## potassium hexachlororuthenate(IV) (space group No. 12)
r2SCAN+rVV10 results
distance to the next valence band of its spin: 0.09 eV

## SrNi2Cu4 (space group I4/mmm)
DFT (r2SCAN) results
elastic constant (C11): 156 GPa
elastic constant (C12): 113 GPa
elastic constant (C13): 69.5 GPa
elastic constant (C33): 204 GPa
elastic constant (C44): 42.7 GPa
elastic constant (C66): 54.2 GPa

## manganese tantalum oxide (Mn$_{2}$Ta$_{2}$O$_{7}$) (space group No. 12)
r2SCAN+U results
volume: 14 Å³/atom

## HfNbMo intermetallic (space group No. 38)
DFT (r2SCAN) results
mean Bader charge (Hf): 1.24 e
mean Bader charge (Nb): -0.27 e
mean Bader charge (Mo): -0.97 e

## V$_{2}$IrGa intermetallic (space group No. 71)
DFT (r2SCAN) results
electrons per atom (filled shells, V 3d): 4.0
band centre from the Fermi level (filled shells, V 3d): -1.72 eV
electrons per atom (filled shells, Ir 5d): 8.0
band centre from the Fermi level (filled shells, Ir 5d): -3.71 eV
electrons per atom (filled shells, Ga 4s): 1.1
band centre from the Fermi level (filled shells, Ga 4s): -7.99 eV

## Gd$_{2}$ZnGa$_{3}$ intermetallic (space group No. 8)
DFT (r2SCAN) results
mean Bader basin volume (Gd): 19.1 Å³
mean Bader basin volume (Zn): 18.6 Å³
mean Bader basin volume (Ga): 21.5 Å³

## dysprosium nickel borocarbide (space group No. 139)
DFT (r2SCAN) results
mean Bader basin volume (Dy): 14.1 Å³
mean Bader basin volume (Ni): 11.8 Å³
mean Bader basin volume (B): 6.5 Å³
mean Bader basin volume (C): 13.6 Å³

## X1-lutetium oxyorthosilicate
DFT (r2SCAN) results
distance to the next valence band: 0.00 eV

## RbKAgF6 (space group Cm)
DFT (r2SCAN) results
electron effective mass: 5.10 m_e

## Mg2In7 (space group P-31m)
DFT (r2SCAN) results
nearest neighbours (Mg–In): 3.12 Å
nearest neighbours (In–In): 3.13 Å

## C$_{8}$H$_{16}$ (space group No. 14)
r2SCAN+rVV10 results
nearest neighbours (C–H): 1.09 Å

## Mn4ZnC2P (space group P-6m2)
DFT (r2SCAN) results
volume: 11 Å³/atom